Simulation summary

monoclinic HfO2 [P21/c], Ba on Hf's site next to Ca on Hf's site / HSE06 (remark: the host may rearrange around Ba_Hf–Ca_Hf(0); the host may rearrange around Ba_Hf–Ca_Hf(-2)) / E(-2/0) - E_VBM 1.56 eV / E_CBM - E(-2/0) 4.13 eV
YGd3O6 [R-3, no. 148], neutral oxygen vacancy, Wyckoff position 18f (0.03, 0.22, 0.4), in the O-rich limit / r2SCAN / energy of formation 6.8 eV
CaCN2 [R-3m, no. 166], sodium replacing calcium / r²SCAN with HSE06 band edges (remark: further charges may be stable) / N_unpaired (q = 0) 1 / N_unpaired (q = -1) 0.00
Sb2S6O21 [P-1, no. 2], tellurium replacing antimony, on the 2i (0.24, 0.08, 0.74) site / r²SCAN+rVV10 with HSE06 band edges / ZPL (h⁺ capture at q = 0) 3.15 eV / Franck–Condon shift for hole capture at charge 0 2.31 eV / average phonon energy for hole capture in charge state 0 45 meV / classical activation barrier to radiationless hole capture at a centre of charge 0 0.08 eV
C5H6O7U [P2_1, no. 4] / r²SCAN+rVV10 / monolayer electron affinity 4.72 eV / layer height h from lowest to highest nucleus 5.23 angstrom / stacking period per layer in the parent crystal 4.88 angstrom / closest interlayer contact distance 2.26 angstrom
Ga2Ag2SeS3 [C2, no. 5], sulfur-on-selenium antisite defect, optimal growth conditions for forming the defect / r²SCAN with HSE06 band edges / defect formation energy with EF halfway between the VBM and CBM 0.00 eV
CaNi2O3(O2) [Pmmn], (011) surface, ending in O over Ni (out of NiO), O and NiO, from the bulk band edges / HSE06 / E_vac − E_VBM 6.5 eV
(100) Pd4BaB surface [Pnma, no. 62], Pd-terminated, with PdB beneath / r2SCAN / displacement of surface palladium atoms away from the middle of the slab -0.04 angstrom